Computed values

r2SCAN+rVV10 predicts that a full inhibitor layer of ethanol (bound by EtOH → C2H5O* + ½ H2) on bare TiN(100) (1.78 nm² cell, 6.7 molecules per nm²) has a diameter of the largest gap after removing the most weakly bound molecule of 2.6 Å, a vdW surface coverage fraction of 0.98, a diameter of the widest gap between adsorbed molecules of 0.5 Å and a mean z_top of the molecules above the surface of 4.9 Å.

r2SCAN+rVV10 gives a full inhibitor layer of trichloro(propyl)silane (bound by Si(nPr)Cl3 → SiC3H7Cl2* + Cl*) on bare (111) face of copper (2.0 molecules per nm² in a 1.48 nm² surface cell) a diameter of the largest gap after removing the most weakly bound molecule of 4.2 Å, a vdW surface coverage fraction of 0.93, a diameter of the widest gap between adsorbed molecules of 1.0 Å and a mean z_top of the molecules above the surface of 5.7 Å.

r2SCAN+rVV10 gives a full inhibitor layer of CF3C2H4SH (bound by CF3C2H4SH → C3H4SF3* + ½ H2) on bare (110) face of molybdenum (5.9 molecules per nm² in a 1.54 nm² surface cell) (remark: its electronic state is in doubt) a diameter of the largest gap after removing the most weakly bound molecule of 2.5 Å, a vdW surface coverage fraction of 1, a diameter of the widest gap between adsorbed molecules of 0.1 Å and a mean z_top of the molecules above the surface of 6.9 Å.

r2SCAN+rVV10 predicts that a full inhibitor layer of benzotriazole (bound by benzotriazole + OH* → C6H4N3* + H2O) on amorphous Al2O3 with 7.2 OH per nm² (1.11 nm² cell, 3.6 molecules per nm²) (remark: one patch of a glass that a learned potential made; the slab has a lower form) has a diameter of the largest gap after removing the most weakly bound molecule of 3.3 Å, a vdW surface coverage fraction of 0.94, a diameter of the widest gap between adsorbed molecules of 1.0 Å and a mean z_top of the molecules above the surface of 4.3 Å.

r2SCAN+rVV10 gives a full inhibitor layer of octylphosphonic acid (bound by OctPO3H2 + OH* → PC8H18O3* + H2O) on a-SiO2 slab with 4.1 surface OH per nm² (4.1 molecules per nm² in a 1.45 nm² surface cell) (remark: one patch of a glass that a learned potential made; the slab has a lower form) a diameter of the largest gap after removing the most weakly bound molecule of 0.7 Å, a vdW surface coverage fraction of 1, a diameter of the widest gap between adsorbed molecules of 0.2 Å and a mean z_top of the molecules above the surface of 9.7 Å.